First-principles data

With LAK on r2SCAN geometries, we obtain for an O atom (bonded to 4 In; 3.69 Å from the defect) at an O vacancy (charge +2; the missing O was bonded to 2 In and 1 Ga; nearest metals In at 2.0 Å, Ga at 2.1 Å, In at 2.7 Å, Zn at 3.1 Å and Ga at 3.1 Å) in amorphous In-Ga-Zn oxide (In:Ga:Zn = 4:1:1) (remark: such values missed their lab check; a learned potential made the glass) a ¹⁷O quadrupolar coupling constant C_Q of 2.83 MHz.

With PBEsol, we obtain for the band of the bend of OH bonded to Si (mixed with the Si-O stretch of OH bonded to Si; motion of the slab's own bonds; the lower in wavenumber of 2 such; one mode per cell) at the reacting site before the step O-SiMe3* + SiCl4 → O-SiCl3* + SiMe3Cl (earlier: SiMe3(NMe2) binds at O-H and loses NMe2 as HNMe2) on OH-terminated α-cristobalite SiO2(101) with 4.9 single Si-OH groups per nm² (cell covering 1.6 square nanometres) (remark: such values missed their lab check in r2SCAN+rVV10) a harmonic vibrational frequency of 874 cm⁻¹.

With r2SCAN-D4//ωB97X-D3(BJ), we obtain for the reactant complex of the gas-phase abstraction Rh(MeCp)(chd) + F → Rh(cyclo[C(CH2)CHCHCHCH])(chd) + HF (doublet; chd: 1,3-cyclohexadiene) (remark: not checked against measurements) a H_rel (298 K, separated reactants as zero) of -231.2 kJ mol⁻¹.

With r2SCAN+rVV10, we obtain for the reaction GeCl3* + H* → GeCl2* + HCl(g) (elimination from an adsorbed fragment; the group's Cl leaves with the other site's H) at the two atoms of one dimer (Si-GeCl3 and Si-H) on otherwise H-covered Si(001)-2×1 (2.36 nm² cell) (remark: its k-points omit Γ, so the gap may be too wide) an E_HOMO − E_vac of the slab before the reaction step of -5.70 eV and a lowest unoccupied orbital energy of the unreacted slab on the vacuum scale of -3.75 eV.

With PBEsol, we obtain for a cluster of 2 Sb atoms on a 4H-SiC(0001) surface whose top-layer Si atoms are each terminated by a single H (lowest-energy isomer identified, without surface reaction) (remark: the same calculation in r2SCAN+rVV10 missed its lab check; rests on an intact structure that is metastable against reacting with the surface) an island binding energy per atom with respect to well-separated adatoms (> 0 if bound) of 1.72 eV and an adatom detachment energy (one atom, final state an isolated adatom) of 3.43 eV.

With r2SCAN+rVV10, we obtain for Ni_6 on F-terminated TiN(111), F filling every site of the next N layer (remark: an idealized termination; this method missed its lab check; reactions weren't searched for, so a lower one may exist) an energy difference E(surface bonds broken) − E(lowest intact form) of -1.22 eV.

With CCSD(T)//ωB97X-D3(BJ), we obtain for the exchange reaction GeH3CH3(g) + Al(CH3)3(g) → GeH2(CH3)2(g) + AlH(CH3)2(g) (remark: not checked against measurements) a ΔrH(298 K) of 11.8 kJ mol⁻¹.

Calculations on the F(O)-Nb(Hf) complex in baddeleyite-type HfO2 (charge +1, spin 1/2, on the O site with 3 Hf at a mean 2.08 Å, about C1 symmetry, nucleus: Hf with 7 O at 2.03 to 2.28 Å, 3.35 Å from the atom with the most spin) with DD-PBE0 on HSE06 geometries (remark: hardly checked against measurements for such a metal; the isotropic part lacks core polarization) yield an isotropic hyperfine coupling constant of ¹⁷⁷Hf of 10.7 MHz and a ¹⁷⁷Hf anisotropic hyperfine parameter b (A∥ = a + 2b) of 0.52 MHz.